crystal  space group  system  theory  remark  result
fluorinated Y2O3(111) surface of the bixbyite phase at a F coverage of 3.1 nm⁻²  -  reaction Y(hfac)* + F* + Hhfac(g) → Y(hfac)2* + HF(g) at a top Y atom (originally bonded to 3 O and 3 F), surface area of 1.94 nm² per cell  r2SCAN+rVV10  not checked against measurements; a state may be metastable  reaction energy of ligand uptake -0.26 eV
scandium trialuminide  Pm-3m  I diffusing interstitially, resting state: I_Al + kicked-out Al  r2SCAN+rVV10 + harmonic transition-state theory on rescaled r2SCAN geometries and vibrations  not checked against measurements; the small cell strains the interstitial, raising its energy; the small cell strains the saddle, raising its energy; most of the impurity would be trapped at vacancies, so a measured diffusivity would be lower  log10 diffusivity (m²/s, T = 100 °C) -25.2; log10 diffusivity (m²/s, T = 400 °C) -17.1; log10 diffusivity (m²/s, T = 800 °C) -13.3; diffusion E_a (local Arrhenius slope, 400 °C) 1.35 eV; base-10 logarithm of the Arrhenius prefactor for diffusion in m²/s at 400 °C -6.9
Si(001)-2×1 surface without adsorbates  -  band of the antisymmetric Si-Cl stretch of Cl bonded to Si (one mode per cell) at the reacting site after the step SiH2Cl2(g) → SiHCl2* + H* (at the two atoms of one dimer (bare Si and bare Ge)), in-plane cell area of 2.4 nm²  PBEsol  the product may have lower forms  mean internuclear distance r of the bonds taking part in the stretch 2.055 Å
Ag5RbSe3  P4/nbm  at the r2SCAN equilibrium geometry  r2SCAN + SOC + Boltzmann transport with a constant mean free path  the same calculation in r2SCAN missed its lab check; its Fermi surface is small, so slight doping could change this greatly; so anisotropic that a polycrystal's value can lie far from the mean  1/(e·abs(mean R_H)) at 295 K 0.0440 ×10²² cm⁻³; Hall mobility at 295 K divided by the mean free path in nm 2.77 cm²/(V s)
amorphous InGaZnO4 (cooled at 270 K/ps)  -  Ga atom (bonded to 5 O; to 4 O without the defect; 3.84 Å from the defect) at an O vacancy holding one H (charge -1; as H on metal; the missing O was bonded to 1 In and 2 Ga; nearest metals Ga at 1.7 Å, Ga at 1.8 Å, In at 2.5 Å, Ga at 3.4 Å and Zn at 3.4 Å)  r²SCAN  such values missed their lab check; a learned potential made the glass; metals trap two of the electrons, and in HSE06 such forms are almost never as stable as charge +1; includes a lasting rearrangement of the glass  C_Q(⁷¹Ga) -21.8 MHz; asymmetry parameter η of the electric field gradient tensor 0.35
4H-carborundum  -  vanadium diffusing interstitially, path: the lowest for long-range travel within one plane, charge +2  r²SCAN  the supercell may bias an open shell's anisotropy; not checked against measurements  biaxial strain sensitivity of the activation energy for migration, (001) plane, tension positive 58 meV/%; (∂E_m/∂ε)_min over orientations, uniaxial stress along [100], tension positive -15 meV/%; (∂E_m/∂ε)_max over orientations, uniaxial stress along [100], tension positive 68 meV/%
bixbyite diindium trioxide  -  O vacancy (V_O), charge +1, spin 1/2, about C1 symmetry, nucleus: In with 5 O at 2.10 to 2.18 Å, 4.12 Å from the atom with the most spin  DD-PBE0 on HSE06 geometries  probably depends on the cell's size; the isotropic part lacks core polarization  A_iso(¹¹⁵In) 423 MHz; axial component of the ¹¹⁵In hyperfine tensor, (A∥ − a_iso)/2 8.91 MHz
nickel monoaluminide  Pm-3m  [010]-oriented step edge on the aluminum-terminated (100) face, unreconstructed, one layer high, from the vicinal (401) surface with terraces 11.4 Å wide, second lowest-energy edge termination in PBEsol at midway chemical potentials, whose least coordinated atom is Al with 6 neighbours, with 0.5 more Al atoms per period than the crystal and its terraces would have, for the Ni atom with 12 neighbours within 2.98 Å  PBEsol  -  outward relaxation perpendicular to the vicinal surface relative to the bulk-terminated position 0.12 Å; average relative bond-length change Δd/d_bulk 1.9 %; centre of the occupied d band (ε_d − E_F) -2.23 eV
loss of the cyclo-CCHCHCHCHCH ligand from Mo(cyclo-CCHCHCHCHCH)(C6H6)* to the Mo(110) surface, leaving Mo(C6H6)*  -  -  rev-vdW-DF2  this method puts whole depositions too far uphill  ΔE of reaction with adsorbates at infinite separation 0.30 eV
β-Si3N4(0001) (6.0 NH2/nm², 6.0 NH/nm²)  -  surface N atom (bonded to H and Si, and to Ta of the adsorbate; donating an H bond to N; 0.1 Å above the adsorbate-free surface's top heavy atom) beside intact adsorbed TaCl5, surface coverage 0.67 nm⁻²  r2SCAN ΔSCF on r2SCAN+rVV10 geometries  its lab check passed, but had no case like this; a bond of the surface opens  N 1s BE (vs. E_vac of the adsorbate-free surface, one-point calibration to experiment) 400.48 eV; ΔE_B(N 1s) relative to the substrate line 0.06 eV; initial-state contribution to the N 1s core-level shift relative to the substrate peak 0.25 eV; ΔBE_final(N 1s) vs. substrate peak -0.19 eV
non-crystalline SiO2 carrying 4.1 Si-CH3 moieties per nm²  -  etch step (*O)2Si(CH3)2 + HF(g) + H2O(g) → (*O)SiF(CH3)2 + *OH + H2O(g) (HF breaking the Si-O back bond, with H2O as the proton's relay), at the silicon atom that originally has 1.64 and 1.65 Å Si-O bonds and 1.84 and 1.85 Å Si-C bonds, losing the 1.65 Å bond, 1.45 nm² per cell  r2SCAN+rVV10  one patch of a glass that a learned potential made; one site of one small amorphous model; charges from the smooth valence density  Bader charge on the reacting Si in the TS 3.01 e; Bader charge on the reacting F in the TS -0.85 e
free-standing α-Al2O3(0001) thin film (corundum, R-3c, 7 cation layers)  -  indexed on a 4.8 × 4.8 × 13.0 Å cell, 2×2 cell, bare, doped with 1 Y for Al per 78 Å² cell, dopants in the middle layers  r2SCAN on r2SCAN+rVV10 geometries  not checked against measurements  solution energy (taking up bixbyite Y2O3 and giving off corundum) 2.740 eV per Y; absolute value of the change in the vacuum potential jump on dopant incorporation 0.39 eV
SiCl4 adsorbed on bare NiO(100)  -  coverage 0.73 per nm², intact  r2SCAN+rVV10  not checked against measurements; no Hubbard U  adsorption energy, defined as E(adsorbate/surface) − E(surface) − E(free adsorbate) -1.87 eV
free-standing Hf0.5Zr0.5O2 slab (parent phase: polar orthorhombic Pca21, orientation: (110), cation layers: 8)  -  P ∥ c, alternating Hf/Zr planes, 5 H2O(ads)/37 Å² on each face  PBEsol on r2SCAN+rVV10 geometries  not checked against measurements; some molecules are loosely bound and turn easily; sensitive to the arrangement of H  magnitude of the vacuum-level offset between the two faces 0.00 eV
one Pd atom adsorbed on 4% biaxially tensile-strained free-standing pristine monolayer 1H-MoS2  -  -  RPBE on r2SCAN+rVV10 geometries  the same calculation in r2SCAN+rVV10 missed its lab check  E_sheet + E_free atom − E_sheet+atom at the most stable site 1.76 eV; energy at the penetration transition state, referenced to the free atom 1.70 eV
wurtzite AlN doped with 33.3% In on the cation sites  -  ε = -2% (biaxial), (0001) film, Al32In16N48 SQS supercell, collective wurtzite-to-wurtzite inversion via the layered-hexagonal geometry  r2SCAN+rVV10  -  mean anion shift relative to the cation sublattice 1.337 Å; anion effective charge Z_eff averaged over its displacement -2.92 e
bare (0001) surface of α-Al2O3  -  ordered monolayer of the carboxylic acid C12H22O2 (R-COOH → RCOO* + H*, R = undec-10-enyl, H* on a surface anion), 2.56 × 10¹⁴ molecules/cm², 1 per cell  rev-vdW-DF2  this kind of calculation missed its lab check  monolayer height, measured from the uncoated surface's highest atom to the molecules' highest atom with H omitted 9.1 Å
Si–O bond scission by HF(aq) at Si(OH)2-O in the Si(OH)2O(SiH2O)2 ring model of strained SiO2  -  microsolvated by 3 extra waters, 1 mol/L etchant, associative route  ωB97M-V/SMD//B3LYP-D4  this method missed its lab check  free energy of activation ΔG_act (25 °C, max. rise from reactants or any prior minimum) 52.4 kJ mol⁻¹; log10 of the Eyring rate constant per bond (s⁻¹) at 25 °C and 1 M etchant 3.6; log_10 of the per-bond second-order Eyring rate constant (M⁻¹ s⁻¹) at 25 °C in the dilute limit 3.6
Be-doped monoclinic Hf0.5Zr0.5O2 (P21/c) with Be on 3.12% of cation sites and charge-compensating vacancies on 1.56% of O sites  -  film constrained in plane to the (111) net of the polar phase, biaxially strained by -2%, own lowest-energy orientation, alloy modeled by one Zr16Hf15BeO63 SQS  HSE06 on r2SCAN+rVV10 geometries  not checked against measurements; the monoclinic phase is strongly distorted  theoretical E_gap (counting any defect levels) 5.7 eV
an O vacancy with added S near the interface of amorphous Al2O3 on amorphous InGaZnO4  -  0.2 Å into the amorphous InGaZnO4 from interface 1  HSE06  one site in one model; a lower structure may be missing; not checked against measurements  energy gain on capture of a free S atom (positive if bound) without change of the charge state +2 2.15 eV; E_bind of S (isolated-atom reference, positive = stable against loss of the atom), E_F at the amorphous InGaZnO4 CBM 3.03 eV
insertion PtCl2(CO)2(g) + SiF2(g) → Pt(SiClF2)Cl(CO)2(g)  -  -  r2SCAN-D4//ωB97X-D3(BJ)  the same calculation in ωB97M-V missed its lab check on activation energies; a lower saddle may exist  ΔH‡(298 K) relative to separated reactants on the singlet surface -27.4 kJ mol⁻¹
elementary step CHC* + * → CH* + C* on Ir(111)  -  -  rev-vdW-DF2  -  stretched C–C distance of the dissociating bond in the transition state 2.29 Å; magnitude of the TS imaginary frequency with the slab atoms held fixed 171 1/cm; transition-state net Bader charge of the adsorbate -0.63 e; zero-point energy correction to the forward activation energy -0.03 eV
B3-type Al0.75Sc0.25N with B at 12.5% cation-site occupancy  -  no applied stress, one SQS realization with cell contents Al30Sc12B6N48  LDA  not checked against measurements  unit-cell parameter a 4.393 Å
Ti in place of one Ru atom 2.1 Å below the Al/Ru-terminated RuAl(110) surface  -  -  rev-vdW-DF2  -  vertical position of Ti above the clean surface's outermost atoms -1.75 Å; Ti offset from the lattice site 0.37 Å; minimum Ti–Ru interatomic distance 2.43 Å; minimum Ti–Al interatomic distance 2.72 Å; Bader net atomic charge Q(Ti) 1.11 e; maximum displacement of the host atoms 0.46 Å